2H-WSe2, substitutional Mn on the W site, atoms exchanged with reservoirs of the pure elements by rev-vdW-DF2 with HSE06 band edges (remark: not checked against measurements) -> formation energy with Fermi level in mid gap 1.08 eV, most stable charge with Fermi level in mid gap 0.00 e
non-crystalline In–Ga–Zn oxide with [In]:[Ga]:[Zn] = 2:1:1, In atom (bonded to 6 O; 3.96 Å from the defect) at interstitial H (charge -1; as H on metal; nearest metals In at 1.9 Å, In at 2.0 Å, Ga at 3.2 Å, Ga at 3.3 Å and In at 3.3 Å) by HSE06 on r2SCAN geometries (remark: such values missed their lab check, which had only other elements; a learned potential made the glass; usually not the lowest form at this charge) -> quadrupole coupling C_Q of ¹¹⁵In -201 MHz